Computed values

Formula & Symmetry & System & Functional & Remark & Result \\
\hline
hexagonal Ba₆GaSb₂ & P6̄2m, No. 189 & - & LDA & doubtful: it includes the strain energy of another functional's geometry & formation energy -0.8 eV/atom \\
A15 V₃Ge & Pm3̄n, No. 223 & sodium incorporated on the germanium sublattice (Na_Ge), 1 of 8 replaced & PBEsol & - & density of states within about 0.4 eV of the Fermi level 1.241 states/eV per atom \\
orthorhombic HfTi₃Ga₂ & Pmc2₁, No. 26 & neutral gallium-site vacancy (V_Ga) (next to 1 Hf and 8 Ti), 24-atom supercell & r²SCAN & - & mean outward shift of the defect site's first shell of neighbours -0.122 Å; largest shift of a host atom 0.579 Å \\
orthorhombic NiGe & Pnma & (010) surface, 6.9 Å film & vdW-DF-cx & - & work function 4.5 eV \\
Ta2Se8ICl & P1 & - & LDA & doubtful: it includes the strain energy of another functional's geometry & formation energy -0.6 eV/atom \\
monoclinic Ca₇CuPt₂O₁₂ & C2, No. 5 & hydrogen incorporated on the oxygen sublattice (H_O) (site 3 of 6), 1 of 24 replaced & HSE06 & doubtful & theoretical widest gap near the Fermi level 2.224 eV \\
Sc2Rh5P2 & P4/mmm & - & r²SCAN & - & density of states within about 0.4 eV of the Fermi level 0.488 states/eV per atom \\
monoclinic AsP₃ & Cm, No. 8 & atomically thin sheet, 4-layer stack & rVV10 & doubtful & electron affinity 5.2 eV \\
orthorhombic MgSiO₃ perovskite & - & sulfur incorporated on the oxygen sublattice (S_O) (4-fold site), 1 of 24 replaced & HSE06 & - & lattice constant a 4.932 Å; lattice constant b 7.130 Å; lattice constant c 4.804 Å; mean distance from the doped site to its 4 nearest neighbours 2.189 Å; change in volume per atom 4.481 % \\
monoclinic Fe₂Ir₅Ni₂ & C2/m, No. 12 & - & PET-OMat-S (machine-learned potential) & not the ground state; without LO-TO splitting & highest zone-center phonon 233 cm-1 \\
orthorhombic MoSi₂ & Pnma, No. 62 & - & HISS & - & density of states within about 0.4 eV of the Fermi level 0.054 states/eV per atom \\
cubic ZrFeRhGa & F4̄3m, No. 216 & (110) slab, thickness t = 8.6 Å & LDA & - & magnetic moment 0.2 μB/atom \\
CsCl-type RuSi & Pm-3m & Au substituting for Si, 1 in 16 & PET-OMat-S (machine-learned potential) & - & substitution energy 2.5 eV \\
rhombohedral Li₄RuH₆ & R3̄c, No. 167 & - & DD-r²SCANH & - & theoretical widest gap near the Fermi level 4.895 eV; theoretical gap between filled and empty levels 4.895 eV \\
monoclinic Zr₂Pt₂Ga & C2/c, No. 15 & (010) slab, thickness t = 5.6 Å & HSE06 & doubtful: it includes the strain energy of another functional's geometry & surface energy 1.8 J/m2 \\
tetragonal FeBi₂ & I4/mcm, No. 140 & (101) slab, thickness t = 4.4 Å & HSE06 & doubtful: the result may have an error that comes from the set-up or the analysis & largest spin moment on one atom 3.086 μB \\
trigonal RuPd₂O₆ & P3̄1m, No. 162 & - & r²SCAN+rVV10 & - & lattice constant a 5.305 Å; lattice constant c 4.166 Å; density 6.703 g/cm³; mean distance to the nearest neighbour 1.995 Å; mean distance from Pd to its 6 nearest neighbours 2.019 Å \\
NbMoCN & P-6m2 & neutral Nb-on-Mo antisite, 32-atom cell & BEEF-vdW & - & density of states within about 0.4 eV of the Fermi level 0.397 states/eV per atom \\
Sr2Au3CuGa4 & C222 & neutral Cu interstitial, 30-atom cell & vdW-DF2 & - & density of states within about 0.4 eV of the Fermi level 0.420 states/eV per atom \\
Ge6Si5C & Pm & - & r²SCAN & - & lattice constant a 6.612 Å; lattice constant b 3.820 Å; lattice constant c 9.340 Å \\
hexagonal Y₆PtIn₂ & P6̄2m, No. 189 & tantalum incorporated on the yttrium sublattice (Ta_Y) (14-fold site), 1 of 18 replaced & r²SCAN & - & lattice constant a 8.594 Å; lattice constant c 3.914 Å; mean distance from the doped site to its 2 nearest neighbours 2.554 Å; change in volume per atom -1.748 % \\
orthorhombic TaW₄Mo₃ & Pmmm, No. 47 & neutral tungsten-site vacancy (V_W) (next to 4 Mo and 4 Ta), 32-site supercell, all Δμ = 0 relative to the elemental phases & LAK & doubtful: it includes the strain energy of another functional's geometry & formation energy 3.1 eV \\
tetragonal Ti₃Cu₂ & I4/mmm, No. 139 & - & HSE06 & - & density of states within about 0.2 eV of the Fermi level 0.769 states/eV per atom \\
Mo3ZrS6Te2 & Imm2 & - & r²SCAN+D3(BJ) & - & volume 21 Å³/atom \\
trigonal Nb₄V₂C₃ & P31m, No. 157 & (101̄0) slab, thickness t = 18.2 Å & r²SCAN & - & work function 3.4 eV \\
Sc₃RhNi₂Sn₃ & - & (101̄0) slab, ≈13-Å-thick layer with the outermost Sc substituted by Ti, indices in the ordered crystal's lattice basis & PBEsol & - & mean distance to the nearest neighbour 2.631 Å; height between the outermost atoms 10.55 Å; distance from a replaced site to the nearest atom of the rest of the film 2.603 Å \\
L12 FePd₃ & - & (311) slab, thickness t = 5.8 Å & PBEsol & - & surface energy 2.1 J/m2 \\
Mn3Pt5 & P2/m & neutral Pt vacancy (site 4 of 4), 32-atom cell & r²SCAN & - & density of states within about 0.4 eV of the Fermi level 0.503 states/eV per atom; net spin moment of the cell 0.016 μB; largest spin moment on one atom 4.182 μB \\
V2CS2 & R-3m & Se substituting for S, 1 in 14 & r²SCAN+rVV10 & - & density of states within about 0.4 eV of the Fermi level 0.354 states/eV per atom \\
tetragonal MgSc₂Sn₂ & P4/mbm, No. 127 & (100) slab, thickness t = 3.7 Å & r²SCAN & - & work function 3.8 eV \\
monoclinic GaAl₂P₂Sb & Cm, No. 8 & (010) slab, thickness t = 4.0 Å & HSE06 & - & theoretical band gap 2.6 eV \\
tetragonal SrCaCr₂O₈ & I4̄m2, No. 119 & (100) slab, thickness t = 3.7 Å & PBEsol+U & - & ionization potential 6.9 eV \\